Simulation summary

| Formula | Space group | Method | Permittivity at 633 nm (ε1) | Permittivity at 633 nm (ε2) |
|---|---|---|---|---|
| LaFeGe3 | I4mm | r2SCAN | 5.4 | 23 |
| barium copper silver germanide (BaCuAgGe2) | I-4m2 | r2SCAN | 3.2 | 14 |
| Mg2Hf4CN | P-3m1 | r2SCAN | -3.0 | 16 |
| Sc-Rh-Ir-Zn compound ScRhIrZn | F-43m | r2SCAN | -2.8 | 17 |
| Y6Ge2SiSe3 | C2/m | r²SCAN+rVV10 | 4.6 | 10 |
| AgZn3Al3 | P63/m | r2SCAN | -42 | 22 |
| yttrium hafnium boride (YHf2B6) | P6/mmm | r2SCAN | 9.2 | 14 |
| Sr-Sn-Bi compound Sr2Sn2Bi | P4/mbm | r²SCAN+rVV10 | -7.1 | 22 |
| Ag-Au-Zn compound Ag5AuZn6 | Immm | r2SCAN | -11 | 5.1 |
| Ta-Nb-Pt compound Ta4Nb4Pt | I4/mmm | r2SCAN | -8.1 | 25 |
| Ca-Ir-Zn-Ga compound Ca2Ir3ZnGa4 | P-4m2 | r2SCAN | -10 | 16 |
| rhodium bismuth antimonide (Rh4BiSb12) | Im-3 | r2SCAN | 14 | 25 |
| Y2Pt4Al3 | Cmce | r2SCAN | -1.4 | 17 |
| Pt5Cu7 | C222 | r2SCAN | -14 | 22 |
| lanthanum nickel antimonide (LaNi2Sb2) | C2/m | r2SCAN | 0.38 | 15 |
| Ni-Cu-Au compound NiCu3Au2 | Cmmm | r2SCAN | -13 | 16 |
| Cu6Zn2Al | C2/m | r2SCAN | -13 | 6.0 |
| Ca-Pd-Al compound CaPdAl3 | P21/m | r2SCAN | -7.1 | 17 |
| Cu-Ga compound CuGa | C2/m | r2SCAN | -9.8 | 29 |
| Ag-Au compound AgAu5 | Cm | r2SCAN | -11 | 2.9 |
| Hf-Ni-Sn compound HfNi15Sn4 | P4/mmm | r2SCAN | -12 | 23 |
| yttrium nickel gold boride (YNi3AuB) | P6/mmm | r2SCAN | -5.5 | 18 |
| Ta-V compound TaV5 | P63/mmc | r2SCAN | 1.6 | 43 |
| yttrium tungsten carbide (Y2W2C3) | C2/m | r2SCAN | 3.6 | 15 |